First-principles data

formula, system, method, remark, base-10 logarithm of the reverse rate constant (s⁻¹) including zero-point energy at 125 °C, base-10 logarithm of the reverse rate constant (s⁻¹) including zero-point energy at 400 °C
Si dangling bond (Si₂Ge back-bonds) near the interface of SiO₂ with Si₀.₅Ge₀.₅(001) strained to the Si lattice, "0.8 Å into the Si0.5Ge0.5 from interface 2, total charge 0, reaction: Si-H + HF → Si-F + H2", HISS + transition-state theory with a kT/h prefactor, one path at one site in one model; not checked against measurements, -11.0, -1.0
"threefold-coordinated In atom (two As neighbors, one O neighbor, one dangling bond) near the HfO₂/In-terminated InAs(001) interface", "0.3 Å into the InAs from interface 1, the upper cation-terminated (001) face of InAs against HfO2, total charge 0, reaction: In• + NH3 → In-NH2 + H", LC-ωPBE + transition-state theory with a kT/h prefactor, "one path at one site in one model; the released atom ends up bonded, not free; not checked against measurements", 1.4, 6.3
"germanium dangling bond with two Si back-bonds and one Ge back-bond near the SiO₂/Si₀.₇₅Ge₀.₂₅(001) interface, Si₀.₇₅Ge₀.₂₅ relaxed", "1.4 Å into the Si0.75Ge0.25 from interface 1, total charge +1, reaction: Ge-H + H in a bond of the channel → bare Ge + H2", HISS + transition-state theory with a kT/h prefactor, one path at one site in one model; the same calculation in HSE06 missed its lab check, 2.2, 6.8
Ga dangling bond with two Sb and one O back-bond near the Al₂O₃/Ga-terminated GaSb(001) interface, "0.2 Å into the GaSb from interface 1, the upper cation-terminated (001) face of GaSb against Al2O3, total charge +1, reaction: Ga-H + H on an anion → bare Ga + H2", HSE06 + transition-state theory with a kT/h prefactor, one path at one site in one model; not checked against measurements, 10.4, 11.6
O vacancy near the interface of SiO₂ on the ±c polar faces of 4H-SiC, "5.2 Å into the amorphous SiO2 from interface 1, the Si face, (0001), of 4H-SiC against SiO2, total charge 0, reaction: Si-Si + NH3 → Si-NH2 + H-Si", r2SCAN + transition-state theory with a kT/h prefactor, "one path at one site in one model; an end point may not be fully relaxed; more than one step, with one saddle converged; not checked against measurements", -17.4, -4.8
an O vacancy near the interface of orthorhombic Hf0.5Zr0.5O2(100) on amorphous SiO2, "1.8 Å into the orthorhombic Hf0.5Zr0.5O2 from interface 1, total charge +2, reaction: H in the O vacancy + H on a nearby anion → the vacancy + H2", HISS + transition-state theory with a kT/h prefactor, one path at one site in one model; the vacancy has moved by the end; may include a change elsewhere in the stack; not checked against measurements, -31.7, -13.2
O-vacancy defect near the interface between Al₂O₃ and GaN(0001), "2.9 Å into the amorphous Al2O3 from interface 2, the N face, (000-1), of GaN against Al2O3, total charge +1, reaction: H in the O vacancy → the vacancy + H on a nearby anion", HSE06 + transition-state theory with a kT/h prefactor, one path at one site in one model; the products have a lower arrangement; not checked against measurements, 8.1, 10.3
a regular O atom near the interface of Al2O3 on cation-terminated In0.5Ga0.5As(001), "0.5 Å into the amorphous Al2O3 from interface 1, the upper cation-terminated (001) face of In0.5Ga0.5As against Al2O3, total charge +1, reaction: H in a bond of the channel → H on the interface's O", r2SCAN + transition-state theory with a kT/h prefactor, one path at one site in one model; the bonds that change differ from those named; the products have a lower arrangement; not checked against measurements, 10.0, 11.4
oxygen vacancy (V_O) close to the interface between amorphous La₂O₃ and amorphous HfO₂, "1.3 Å into the amorphous HfO2 from interface 1, total charge +1, reaction: H in the O vacancy → the vacancy + H on a nearby anion", r2SCAN + transition-state theory with a kT/h prefactor, one path at one site in one model; the products have a lower arrangement; not checked against measurements, 9.6, 11.2
near-interface Ge dangling bond with three Ge back-bonds at HfO₂/Ge(001), "0.7 Å into the Ge from interface 2, the lower (001) face of Ge against HfO2, total charge 0, reaction: Ge-H + H′2 → Ge-H′ + HH′", RPBE + transition-state theory with a kT/h prefactor, "one path at one site in one model; an end point may not be fully relaxed; more than one step, with one saddle converged; not checked against measurements", -0.9, 4.9
near-interface Si dangling bond with three O back-bonds at SiO₂/Si(001), "3.1 Å into the amorphous SiO2 from interface 1, total charge 0, reaction: Si• + H2O → Si-OH + H", HSE06 + transition-state theory with a kT/h prefactor, "one path at one site in one model; the bonds that change differ from those named; the released atom ends up bonded, not free; not checked against measurements", -6.1, 1.9
regular O atom near the interface of amorphous SiO2 on rutile SnO2(101), "0.3 Å into the rutile SnO2 from interface 1, total charge +1, reaction: O-H → H on another O, sought towards the channel's middle", HSE06 + transition-state theory with a kT/h prefactor, one path at one site in one model; not checked against measurements, -0.4, 5.3
near-interface Ge dangling bond with three Ge back-bonds at GeO₂/Ge(001), "1.5 Å into the Ge from interface 2, total charge 0, reaction: Ge-H + HF → Ge-F + H2", HISS + transition-state theory with a kT/h prefactor, one path at one site in one model; not checked against measurements, -9.7, -0.2
oxygen vacancy (V_O) close to the interface between amorphous Y₂O₃ and amorphous SiO₂, "0.7 Å into the amorphous Y2O3 from interface 1, total charge 0, reaction: the O vacancy + H2 → 2 H on its cations", r2SCAN + transition-state theory with a kT/h prefactor, one path at one site in one model; the H2 is bound to the site; not checked against measurements, -2.6, 4.0
"threefold As with two Ga and one As neighbour, carrying a dangling bond, near the interface of Al₂O₃ on As-terminated GaAs(001)", "1.2 Å into the GaAs from interface 1, the upper As-terminated (001) face of GaAs against Al2O3, total charge 0, reaction: As• + HF → As-F + H", RPBE + transition-state theory with a kT/h prefactor, "one path at one site in one model; the released atom ends up bonded, not free; an end point may not be fully relaxed; more than one step, with one saddle converged; not checked against measurements", 1.9, 6.6
an O vacancy near the interface of SiO2 on relaxed Si0.25Ge0.75(001), "0.1 Å into the Si0.25Ge0.75 from interface 1, total charge 0, reaction: Si-Si + H2 → Si-H + H-Si", r2SCAN+rVV10 + transition-state theory with a kT/h prefactor, one path at one site in one model; may include a change elsewhere in the stack; not checked against measurements, -11.0, -1.0
O_2Ge≡Si• center near the SiO₂/Ge(001) interface, "1.1 Å into the amorphous SiO2 from interface 2, total charge 0, reaction: Si• + HCl → Si-Cl + H", r2SCAN + transition-state theory with a kT/h prefactor, one path at one site in one model; the products have a lower arrangement; not checked against measurements, 9.6, 11.2
"threefold-coordinated Si with back bonds to one Ge, one O and one Si near the interface of HfO₂/SiO₂ on Si-strained Si₀.₅Ge₀.₅(001)", "0.4 Å into the Si0.5Ge0.5 from interface 4, the lower (001) face of Si0.5Ge0.5 against SiO2, total charge +1, reaction: Si-H → bare Si + H in a nearby bond", HSE06 + transition-state theory with a kT/h prefactor, one path at one site in one model; this method missed its lab check, 2.4, 6.9
Si dangling bond with two Si and one O back bonds near the Si(001)/HfO₂ interface, "0.4 Å into the Si from interface 1, the upper (001) face of Si against HfO2, total charge 0, reaction: Si• + NH3 → Si-NH2 + H", r2SCAN+rVV10 + transition-state theory with a kT/h prefactor, "one path at one site in one model; the bonds that change differ from those named; the released atom ends up bonded, not free; the products have a lower arrangement; not checked against measurements", 8.3, 10.4
near-interface Si dangling bond with three Si back-bonds at Al₂O₃/Si(001), "0.5 Å into the Si from interface 2, the lower (001) face of Si against Al2O3, total charge 0, reaction: Si-H + H2O → Si-OH + H2", HISS + transition-state theory with a kT/h prefactor, one path at one site in one model; not checked against measurements, -16.5, -4.2